First-principles data

GeSi6C6Sn [R3m] / optB88-vdW / N(E) within ~0.4 eV of EF: 0.099 states/eV per atom
LiZrCoSi [P4/nmm] / DFT-PBEsol / N(E) within ~0.4 eV of EF: 0.485 states/eV per atom / spin polarization P close to the Fermi level: -26.48 % / max. atomic spin moment ms: 0.631 μ_B / E − E(F-43m ordering): 240.4 meV atom⁻¹
Sc2ZrNiCu2Ga3 [Cm] / HISS / N(E) within ~0.4 eV of EF: 0.313 states/eV per atom
Ge5Si7C4 [Pm] / revTPSS / N(E) within ~0.4 eV of EF: 0.088 states/eV per atom
Zr3Ni4Ge2Si2 [Immm], +3% biaxial strain in the (010) plane / DFT-HSE06 / N(E) within ~0.4 eV of EF: 0.292 states/eV per atom / strain-induced change in total energy: 25.95 meV atom⁻¹ / average in-plane normal stress (+ tensile, − compressive): 8.916 GPa
Sc3SbO3 [C2/m] / DFT-r2SCAN / N(E) within ~0.4 eV of EF: 0.203 states/eV per atom
VMoWReSe8 [Pmm2] / SCAN / N(E) within ~0.4 eV of EF: 0.404 states/eV per atom
W3AgO8 [C2/m] / AM05 / N(E) within ~0.4 eV of EF: 0.310 states/eV per atom
Hf3Zr6Ti3Fe2Se4 [P31m] / HSE12+SOC / N(E) within ~0.4 eV of EF: 0.416 states/eV per atom
CoPd2 [C2/m], spins alternating (010) planes / HSE12s / N(E) within ~0.4 eV of EF: 0.277 states/eV per atom / max. atomic spin moment ms: 2.669 μ_B
MnPd3Ni12 [P4/mmm] / DFT-r2SCAN / N(E) within ~0.4 eV of EF: 1.001 states/eV per atom / spin polarization P close to the Fermi level: -69.22 % / max. atomic spin moment ms: 3.664 μ_B
HfPd [Pmma], on the lattice of TiPd / DFT-PBEsol / N(E) within ~0.4 eV of EF: 0.716 states/eV per atom
NbMo2PtTe8 [P2/m] / rev-vdW-DF2 / N(E) within ~0.4 eV of EF: 0.702 states/eV per atom
Hf3Ta2TiN6 [P3m1] / SOGGA / N(E) within ~0.4 eV of EF: 0.270 states/eV per atom
Sc3Co2Zn [P4/mmm], no spin / DFT-HSE06 / N(E) within ~0.4 eV of EF: 0.312 states/eV per atom / ΔE vs. the FM-initialized calculation: 694.7 meV per Co atom
LaPt2Ge2 [I4/mmm] / DFT-HSE06 / N(E) within ~0.4 eV of EF: 0.470 states/eV per atom
Nb4Co3Ni3Cu2 [Pm] / DFT-PBEsol / N(E) within ~0.4 eV of EF: 1.226 states/eV per atom
Zr3W3C5 [Cm], +2% biaxial strain in the (001) plane, other dimensions held / vdW-DF-cx / N(E) within ~0.4 eV of EF: 0.397 states/eV per atom
Zr4In2AlGa [Cmmm], +2% biaxial strain in the (001) plane, other dimensions held / DFT-PBEsol / N(E) within ~0.4 eV of EF: 0.699 states/eV per atom / strain-induced change in total energy: 12.18 meV atom⁻¹ / average in-plane normal stress (+ tensile, − compressive): 4.645 GPa
AlInBi4Se8 [P2/m], -1% uniaxial strain along [100] / PBEsol+D3(BJ) / N(E) within ~0.4 eV of EF: 0.380 states/eV per atom
TaSn2PtS8 [P2/m], +1% biaxial strain in the (001) plane, other dimensions held / SCAN+rVV10 (remark: doubtful: the average over energy may be far from the value at the Fermi level itself, and can even change the other way) / N(E) within ~0.4 eV of EF: 0.233 states/eV per atom
Hf3Co2Ni2Si5 [Pmm2] / DFT-PBEsol / N(E) within ~0.4 eV of EF: 0.590 states/eV per atom
LaCo3CuC [P6/mmm] / AM05 / N(E) within ~0.4 eV of EF: 1.018 states/eV per atom
Ni8Sn3 [C2/m] / MS0 / N(E) within ~0.4 eV of EF: 0.927 states/eV per atom